* Pt5HgZn4 in P4/mmm, #123: DFT-r2SCAN crystallographic density D_x 16.09 g/cm3, decomposition energy (negative if stable) 26 meV atom⁻¹, cohesive energy 3.96 eV atom⁻¹, DOS(E_F) 0.23 per eV per atom
* CoAl3O6 in R3, #146: r²SCAN+U crystallographic density D_x 4.60 g/cm3, decomposition energy (negative if stable) 23 meV atom⁻¹
* FeNi2 in P4/mmm: DFT-r2SCAN crystallographic density D_x 8.78 g/cm3, decomposition energy (negative if stable) 0 meV atom⁻¹, cohesive energy 4.76 eV atom⁻¹, DOS(E_F) 0.51 per eV per atom [expt.: FeNi2 (awaruite, Pm-3m): density 8.1 g/cm³ (natural mineral, specific gravity, minor Co, S and SiO2)]
* CuIn2PS2 in I-4m2: DFT-r2SCAN crystallographic density D_x 4.73 g/cm3, decomposition energy (negative if stable) 16 meV atom⁻¹, cohesive energy 3.53 eV atom⁻¹
* Hf4TiSn3O16 in P2: DFT-r2SCAN crystallographic density D_x 8.02 g/cm3, decomposition energy (negative if stable) 33 meV atom⁻¹, cohesive energy 6.54 eV atom⁻¹
* V4Mn3Al in R3m, no spin: DFT-r2SCAN crystallographic density D_x 6.79 g/cm3, cohesive energy 4.12 eV atom⁻¹, DOS(E_F) 0.949 per eV per atom
* BaNiO3 in P63cm: DFT-r2SCAN crystallographic density D_x 6.12 g/cm3, decomposition energy (negative if stable) -106 meV atom⁻¹, cohesive energy 5.00 eV atom⁻¹
* Pt3Cu2ZnH2 in P4/mmm, #123: DFT-r2SCAN crystallographic density D_x 14.72 g/cm3, decomposition energy (negative if stable) 79 meV atom⁻¹, cohesive energy 4.03 eV atom⁻¹, DOS(E_F) 0.22 per eV per atom
* CaCdO2 in P4/mmm, #123: DFT-r2SCAN crystallographic density D_x 5.74 g/cm3, cohesive energy 4.46 eV atom⁻¹
* V2WO6 in P42/mnm, #136: r²SCAN+U crystallographic density D_x 6.61 g/cm3, decomposition energy (negative if stable) -35 meV atom⁻¹ [expt.: density 6.64 g/cm³ (trirutile, powder, X-ray density)]
* CaTi2O2N2 in R-3m, #166: DFT-r2SCAN crystallographic density D_x 3.76 g/cm3, decomposition energy (negative if stable) 34 meV atom⁻¹, cohesive energy 6.32 eV atom⁻¹
* Y4C5 in Pbam, #55: DFT-r2SCAN crystallographic density D_x 4.77 g/cm3, decomposition energy (negative if stable) 0 meV atom⁻¹, cohesive energy 6.53 eV atom⁻¹, DOS(E_F) 0.35 per eV per atom
* ZnSnN2 in Pmc21: r²SCAN+rVV10 crystallographic density D_x 6.61 g/cm3, decomposition energy (negative if stable) -107 meV atom⁻¹, cohesive energy 3.84 eV atom⁻¹
* PrZn2N2 in P-3m1: DFT-PBEsol crystallographic density D_x 7.58 g/cm3, decomposition energy (negative if stable) 167 meV atom⁻¹, DOS(E_F) 0.28 per eV per atom
* Ca4Dy2NiAl2O11 in Immm, #71: DFT-r2SCAN crystallographic density D_x 5.57 g/cm3, decomposition energy (negative if stable) 30 meV atom⁻¹
* SrV2O6 in Pnma: DFT-r2SCAN crystallographic density D_x 4.22 g/cm3, decomposition energy (negative if stable) -3 meV atom⁻¹, cohesive energy 5.95 eV atom⁻¹